According to r²SCAN, TiWC2 in P63/mmc (wavelength: 633, thickness: 10) has a least plasma energy over polarisations of 1.63 eV, a reflectance at 633 nm of 60 %, a plasmonic quality −ε1/ε2 at 633 nm of 0.00, a lightness L* of 80, a redness a* of 2 and a yellowness b* of 8.

According to r²SCAN, LuSc(BO3)2 in R-3 has a density of 5.28 g/cm³, an energy above competing phases of 4 meV/atom and a cohesive energy of 7.08 eV/atom.

At the the Bethe-Salpeter equation (on r2SCAN's bands) level, KNH2 in P2_1/m shows a binding energy of the lowest singlet exciton by the Bethe-Salpeter equation of 0.961 eV, a height of the first bright exciton above the lowest singlet of 0.000 meV, a separation of the lowest singlet from the first that isn't dark of 0.000 meV, a total oscillator strength of the first bright exciton of 1.39 per nm³, a best-polarised oscillator strength of the first bright exciton of 4.2 per nm³ and a height of the lowest singlet exciton above the lowest triplet of 253.3 meV.

At the GW (G0W0@r2SCAN) level, Sc2O2(OH)F in Pm shows a theoretical band gap of 7.34 eV.